DFT results

CuAgP in F-43m / hybrid DFT (HSE06) / calculated band gap: 0.0 eV
HfCoGe2 in P4/nmm, +4.5% biaxial strain in the (110) plane, other dimensions held / hybrid DFT (HSE06) / lowest optical phonon at the zone centre (negative if imaginary): 75.09 cm⁻¹
coesite (silica), biaxial ε∥ = -0.5%, (010) plane / r2SCAN+D4 / mean electronic relative permittivity: 2.544 / long-wavelength refractive index (mean over directions): 1.595; vs measured: unstrained SiO2 (amorphous): electronic permittivity 2.25; unstrained SiO2 (coesite, monoclinic, C2/c): refractive index 1.599 (at 589 nm)
InGa2AlP4 in P3m1 / DFT (r2SCAN) / formation energy: -0.5 eV/atom
MgLiCuSnS4 in I-4, biaxial ε∥ = +3%, (001) plane / hybrid DFT (HSE06) / lattice constant a: 5.732 Å / lattice constant c: 10.64 Å / density: 3.247 g/cm³ / mean distance to the nearest neighbour: 2.389 Å / shortest distance from Cu to its first shell of neighbours: 2.353 Å / longest distance from Cu to its first shell of neighbours: 2.353 Å
wolframite-type scandium tantalate, biaxial ε∥ = -0.75%, (010) plane / GLLB-SC / calculated band gap: 7.1 eV
In2GaBi3 in I-4m2 / PET-OMat-S (machine-learned potential) (remark: metallic, and in good metals electrons carry most of the heat; the lattice part leaves out scattering by electrons, so may be too high) / lowest optical phonon at the zone centre (negative if imaginary): 24.89 cm⁻¹ / mean lattice thermal conductivity at 300 K: 4.156 W/(m K) / lattice thermal conductivity across the c axis at 300 K: 4.479 W/(m K) / lattice thermal conductivity along the c axis at 300 K: 3.509 W/(m K) / mean lattice thermal conductivity at 300 K with a single isotope of each element: 4.161 W/(m K)
YAlO3 in R-3 / PET-OMat-S (machine-learned potential) / shear modulus (Hill average): 93.49 GPa / Young's modulus (Hill average): 236.9 GPa / elastic constant C11: 309.0 GPa / elastic constant C12: 145.1 GPa / elastic constant C13: 82.89 GPa / elastic constant C33: 293.8 GPa
Rb4GaBr5 in I4 / DFT-PBEsol / calculated band gap: 3.4 eV
Na3Ag2AuC6 in C2/m / hybrid DFT (HSE06) / formation energy: 0.3 eV/atom
Cu2HgSiSe2Te2 in Fmm2 / DFT-PBEsol / volume: 25 Å³/atom
BiSeO in I4/mmm / DFT-PBEsol / volume: 20 Å³/atom
In4N2PSb in P3m1 / MS1 / volume: 22 Å³/atom
gamma′-tetranickel nitride, biaxial ε∥ = +2.4%, (001) plane / DFT-PBEsol / volume: 10 Å³/atom
PdNiIn2 in Fm-3m / PET-OMAD-S (machine-learned potential) / volume: 16 Å³/atom
Zn4Se3Te in Cm / PBEsol+D3 / mean electron effective mass: 0.11 m_e